Simulation summary

substitutional iridium on an tantalum site in a-Ta4N, mean of the per-site values / RPBE on r²SCAN geometries (remark: not checked against measurements; a learned potential made the glass) / substitution energy (against bulk Ir and bulk Ta) -0.14 eV
a Si dangling bond (backed by three O) with added H near the interface of SiO2 on Si(001) (model 4), 3.8 Å into the amorphous SiO2 from interface 1 / DFT-r2SCAN (remark: one site in one model; shallow levels aren't counted; a lower structure may be missing) / stable charge across the gap of Si 0.00 e
a-Ta2O5 (4.7 OH/nm²), MoCl5 adsorbed on a full inhibitor layer of (dimethylamino)trimethylsilane (bound by SiMe3(NMe2) + H* → SiC3H9* + C2H7N; 3.9 per nm²), 1.27 nm² supercell / HSE06-D3(BJ)//r²SCAN+rVV10 (remark: not checked against measurements; one patch of a glass that a learned potential made; the slab has a lower form) / molecular adsorption energy (negative if bound) -0.66 eV
a-HfO2-coated a-InGa3Zn2O8, Zn atom (bonded to 2 O at 1.91 to 1.98 Å and 1 In at 2.76 Å; 1.6 Å from the defect's centre; 3.3 Å into the amorphous InGa3Zn2O8 from the interface) at an O vacancy (charge 0; 2.5 Å into the amorphous InGa3Zn2O8 from the interface) in a stack / PBEsol ΔSCF on HSE06 geometries (remark: atoms' shifts narrowly missed their lab check; one small model of the interface) / core-level Zn 2p binding-energy shift (relative to the same atom without the defect) 0.21 eV / initial-state part of the Zn 2p shift (relative to the same atom without the defect) 0.81 eV / final-state (screening) part of the Zn 2p shift (relative to the same atom without the defect) -0.60 eV
gaseous Y(EtCp)3⁻, doublet, anion of: tris(ethylcyclopentadienyl)yttrium / ωB97X-D3(BJ) (remark: more diffuse functions might bind the anion more) / Hirshfeld charge on the Y atom 0.39 e / Hirshfeld charge on each ethylcyclopentadienyl ligand -0.46 e / Hirshfeld spin population on the Y atom 0.57 / Hirshfeld spin population on each ethylcyclopentadienyl ligand 0.14
adsorbed Ru atom on Al/Ru-terminated Ru2Al3(110) (Os2Al3 type), without surface reconstruction / RPBE (remark: the same calculation in r2SCAN missed its lab check on pure metals' adatoms; its lowest form is Ru on Al's site plus Al adatom; uses lower magnetic states in which it wasn't relaxed; this ideal face wouldn't be stable in equilibrium) / migration barrier counted from the lowest metastable state on its path (across [-110]) 0.74 eV
PdAl [#198], palladium antisite on the aluminum site / PBEsol + defect scattering theory (remark: not checked against measurements) / residual resistivity in the dilute limit 43.7 μΩ cm per at.%
surface V_Hf on HfAl(001) (CrB prototype, Al/Hf termination), without surface reconstruction / r²SCAN + transition-state theory with r²SCAN vibrations (remark: this method missed its lab check on pure metals' adatoms; its lowest form is Al vacancy plus Al on Hf's site; uses lower magnetic states in which it wasn't relaxed; this ideal face wouldn't be stable in equilibrium) / log10 of the defect's own diffusion coefficient in cm²/s at 300 °C (along [100]) -16.4 / log10 of the surface mass-transport diffusivity δD in cm³/s at 100 °C (along [100], stoichiometric crystal) -42.1 / log10 of the surface mass-transport diffusivity δD in cm³/s at 300 °C (along [100], stoichiometric crystal) -30.5 / log10 of the surface mass-transport diffusivity δD in cm³/s at 400 °C (along [100], stoichiometric crystal) -27.3
gallium(III) arsenide, pair made of a vacancy on the arsenic sublattice and hydrogen at an interstitial site, defect charge -1, electron spin 1/2, point symmetry ~C1 / r²SCAN on HSE06 geometries (remark: this charge is never the stable one) / net spin on all the As atoms 0.37 electrons / net spin on all the Ga atoms 0.57 electrons / net spin on all the H atoms 0.06 electrons
tantalum at the Σ5 (210)[001] symmetric tilt grain boundary in fcc copper, substitutional at a Cu site 1.7 Å from the GB plane, one solute per 0.86 nm² / DFT-r2SCAN (remark: this method missed its lab check) / segregation energy from a substitutional site in bulk Cu (negative if bound) -0.55 eV
displacement of H2O from [SbF4(H2O)]⁻ by F⁻ to form [SbF5]²⁻ in water / r²SCAN-D4/SMD//B3LYP-D4 with 12 explicit outer waters (remark: the same calculation in ωB97M-V/SMD missed its lab check; the method's mean absolute error on like measurements is 1.9 log units) / log10 of the binding constant at 25 °C -4.0
Cl-atom loss on electron ionization of gaseous Si2HCl5 (products: SiHCl2SiCl2⁺ + Cl + 2 e⁻), parent molecule: pentachlorodisilane / B2GP-PLYP-D3(BJ)//ωB97X-D3(BJ) (remark: not checked against measurements) / thermochemical threshold energy at 0 K 11.97 eV
a free-standing (100) film of 8 cation layers cut from tetragonal (P42/nmc) Hf0.5Zr0.5O2, indexed on a 3.6 × 3.6 × 5.2 Å cell, Hf and Zr in alternate planes, at -1.5% biaxial strain, bare / HSE06 on r²SCAN+rVV10 geometries (remark: not checked against measurements) / energy of the equally strained crystal that it was cut from relative to the bulk monoclinic (P21/c) phase without strain 138.5 meV per cation
gaseous GaC4H12N, the monomer of Ga2(NEt2)2H4, from the crystal with space group P21/c, 2 formula units per primitive cell, hypothetical packing copied from the Al analogue / rev-vdW-DF2 / dipole moment 1.04 D
ruthenium at the Σ5 (310)[001] symmetric tilt grain boundary in fcc iridium, 0.94 nm² per solute atom / DFT-PBEsol (remark: only its sign in r2SCAN was checked against measurements) / Rice-Wang change in the work of separation per solute atom (negative if embrittling) (solute at its most stable site on either fracture surface) 0.02 eV
a-InGaZnO4 cooled at a rate of 270 × 10¹² K/s, O atom (bonded to 1 In, 1 Ga and 2 Zn; 3.83 Å from the defect) at an O vacancy (charge +2; the missing O was bonded to 1 In and 2 Zn; nearest metals Zn at 1.9 Å, Zn at 2.3 Å, In at 2.4 Å, Zn at 3.3 Å and In at 3.3 Å) / DFT-r2SCAN (remark: not checked against measurements; a learned potential made the glass; without the cell's charged background, about 0.2 eV higher per unit of positive charge; with the core hole its sign may differ) / initial-state O 1s binding-energy shift (relative to its element's mean in the defect-free film) -0.19 eV / initial-state O 1s binding-energy shift (relative to the same atom without the defect) -0.39 eV
Cl atom elimination from GeH2FCl upon gas-phase electron capture to leave the GeH2F⁻ anion / PBE0-D3(BJ)//ωB97X-D3(BJ) (remark: not checked against measurements) / thermochemical threshold energy at 0 K 2.18 eV
silicon, copper substitutional, charge -1, defect conc. 1E20 cm-3, w/o free-carrier scattering / r²SCAN + T-matrix and Boltzmann transport (remark: this method missed its lab check on dopants that give free carriers; rough, as its electronic state depends on the k-points; sensitive to a small gap between the defect's levels) / lattice thermal conductivity at 200 K 71.6 W/(m K) / lattice thermal conductivity at 400 K 44.2 W/(m K) / lattice thermal conductivity at 600 K 33.1 W/(m K)
a-SiO2 (4.1 OH/nm²), reaction [CH3O3S]* + Mo(CO)6 → [CH3O3S]Mo(CO)5* + CO at a full inhibitor layer of methanesulfonic acid (bound by MeSO3H + OH* → CH3SO3* + H2O; 3.4 per nm²), 1.45 nm² surface unit cell, gas-phase pressure of 10 Pa / transition-state theory on rev-vdW-DF2//r²SCAN+rVV10 (remark: not checked against measurements; one patch of a glass that a learned potential made; the slab has a lower form; with estimated vibrations) / Arrhenius activation energy of the reaction from the adsorbed state (250 °C) 1.53 eV / log10 of the rate constant of the reaction from the adsorbed state in s⁻¹ (250 °C) -1.8 / log10 of the reverse rate constant in s⁻¹ (250 °C) 8.3 / Arrhenius activation energy of desorption of the gaseous product (250 °C) 0.09 eV / log10 of the rate constant of desorption of the gaseous product in s⁻¹ (250 °C) 12.7 / log10 of the reaction probability per collision (250 °C) -14.6
silicon-substituted tetragonal ZrO2 (P42/nmc) with a cation doping level of 12.5% and sequential dopant filling of adjacent cation layers parallel to (100) of the ferroelectric phase, Zr28Si4O64 supercell, cell shape and volume relaxed to zero stress / DFT-r2SCAN (remark: not checked against measurements; the tetragonal cell is distorted, and is tetragonal only on average) / computed band gap (counting any defect levels) 4.36 eV
aqueous conversion of [In(H2P2O7)(H2O)5]⁺ (octahedral, singlet, ligand bound by 1 phosphoryl O, protonated at phosphoryl O ×2) to [In(H2P2O7)(H2O)4]⁺ (octahedral, singlet, ligand bound by 2 phosphoryl O, protonated at phosphoryl O ×2), balanced by liquid water; ligand, in any protonation state: pyrophosphate / ωB97M-V/SMD//B3LYP-D4 with 12 explicit outer waters and a learned potential's vibrations (remark: not checked against measurements; unsure by about 10 kJ/mol) / standard Gibbs energy change at 25 °C 6.0 kJ/mol
amorphous In-Ga-Zn oxide (In:Ga:Zn = 1:3:6), O atom (bonded to 1 In, 1 Ga and 1 Zn; 3.39 Å from the defect) at interstitial H (charge -1; as H on metal; nearest metals Ga at 1.7 Å, Zn at 1.8 Å, Ga at 2.2 Å, Ga at 2.6 Å and In at 3.5 Å) / DFT-r2SCAN (remark: such values missed their lab check; a learned potential made the glass; usually not the lowest form at this charge) / quadrupole coupling C_Q of ¹⁷O 4.49 MHz / field-gradient asymmetry η 0.33
magnesia, oxygen interstitial, ground-state structure at each charge state q / DFT-HSE06 (remark: not checked against measurements) / change in formation energy at a hydrostatic volume change of -1.5% (charge -2, Fermi level at the valence band top) 454 meV / change in formation energy at a hydrostatic volume change of +1.5% (charge -2, Fermi level at the valence band top) -444 meV / change in formation energy at -2% biaxial strain in the (001) plane in the most favourable orientation (charge -2, Fermi level at the valence band top) 355 meV / change in formation energy at +2% biaxial strain in the (001) plane in the most favourable orientation (charge -2, Fermi level at the valence band top) -1131 meV / change in formation energy at -1% strain under uniaxial stress along [110] in the most favourable orientation (charge -2, Fermi level at the valence band top) 97 meV / change in formation energy at +1% strain under uniaxial stress along [110] in the most favourable orientation (charge -2, Fermi level at the valence band top) -309 meV
the gas-phase ligand exchange Ta(CH3)3Cl2 + Al(CH3)3 → Ta(CH3)4Cl + Al(CH3)2Cl / collision-limit rate theory on CCSD(T)//ωB97X-D3(BJ) (remark: not checked against measurements; no saddle was found, and the real rate may be far lower) / log10 of an upper bound on the rate constant in cm³ molecule⁻¹ s⁻¹ (100 °C, high-pressure limit) -11.7 / log10 of an upper bound on the rate constant in cm³ molecule⁻¹ s⁻¹ (200 °C, high-pressure limit) -10.9 / log10 of an upper bound on the rate constant in cm³ molecule⁻¹ s⁻¹ (300 °C, high-pressure limit) -10.4 / log10 of an upper bound on the rate constant in cm³ molecule⁻¹ s⁻¹ (400 °C, high-pressure limit) -10.1